First-principles data

[rev-vdW-DF2] solid Ti(C12H28N2Si2)2 (C12H28N2Si2 has SMILES C[Si](C)(C)[N-]C1CCCCC1[N-][Si](C)(C)C), molecular crystal, space group P31, 3 formula units per primitive cell, hypothetical packing copied from the Zr analogue (remark: this method missed its lab check on differences between like compounds; this functional's sublimation energies depend on the pseudopotentials): E_sub (no ZPE or thermal corrections) = 144.4 kJ/mol, latent heat of sublimation at 298 K, estimated by subtracting 2RT from the static energy = 139.4 kJ/mol, ΔE (crystal → unrelaxed gas-phase molecules) = 148.3 kJ/mol, intramolecular energy change on going from the crystal conformation to the relaxed gas-phase conformation = -3.9 kJ/mol